Formula; Case; Theory; Remark; in-plane infrared intensity Ix + Iy per cell [km/mol]
otherwise H-covered Si(001)-2×1; band of the Si-H stretch of SiH bonded to Ge and two Si (one mode per cell) at the reacting site after the step SiH4(g) → SiH3* + H* (at the two atoms of one dimer (bare Si and bare Ge)), 2.4 nm² cell; DFT (PBEsol); "not checked against measurements; the product may have lower forms; rough, from few k-points"; 16